Computed values

formula, system, functional, remark, result
"a 3-atom Re cluster on W(110), with half a layer of O in threefold hollows (2×1)", "lowest form found, including any reaction with the surface", r2SCAN+rVV10, "it reacts with the surface, and a lower structure may well be missing", shortest Re-Re distance in the cluster 2.58 Å; distance to the nearest surface O atom 1.82 Å; net Bader charge of the cluster 1.88 e; net Hirshfeld spin moment of the cluster 0.0 μ_B; cluster–substrate binding energy excluding the relaxation of the detached cluster (positive = bound) 14.65 eV
3-atom rhenium cluster adsorbed on θ-TaN(0001) whose next N sites are all filled by NH, lowest in energy among the heaped or upright isomers, DFT-PBEsol, an idealized termination, shortest Re-Re distance in the cluster 2.28 Å; distance to the nearest surface N atom 1.97 Å; net Bader charge of the cluster 1.23 e; net Hirshfeld spin moment of the cluster 0.0 μ_B; cluster–substrate binding energy excluding the relaxation of the detached cluster (positive = bound) 7.62 eV